When Ce2PdPt5Al4 [Cmmm] is calculated with PET-OMat-S (machine-learned potential) (remark: without LO-TO splitting), the highest Γ-point phonon frequency is 397 cm-1.

We ran PBEsol on UIr2Ge2 [I4/mmm, tetragonal] (+1% (001) biaxial strain) (remark: not the ground state; without LO-TO splitting) and found that its highest Γ-point phonon frequency is 300 cm-1.

We ran PET-OMat-S (machine-learned potential) on LaRuGa3 [I4mm, tetragonal] (remark: without LO-TO splitting) and found that its highest Γ-point phonon frequency is 245 cm-1.

We ran PET-OMat-S (machine-learned potential) on Fe2RhMn3Ni2 [R3m, rhombohedral] (remark: without LO-TO splitting) and found that its highest Γ-point phonon frequency is 269 cm-1.

We ran PET-MAD-S 1.6 (machine-learned potential) on CuScAlSe2Te2 [C2] (remark: without LO-TO splitting) and found that its highest Γ-point phonon frequency is 349 cm-1.

We ran r²SCAN+D3(BJ) on C8H10N2O3 [Cc, monoclinic] (at 4 gigapascals) (remark: without LO-TO splitting) and found that its highest Γ-point phonon frequency is 3322 cm-1.

We ran PET-OMat-S (machine-learned potential) on Zr2WTi2C5 [R3m, rhombohedral] (remark: without LO-TO splitting) and found that its highest Γ-point phonon frequency is 683 cm-1.

When CoCu11 [C2/m, monoclinic] is calculated with PBEsol (remark: without LO-TO splitting), the highest Γ-point phonon frequency is 271 cm-1.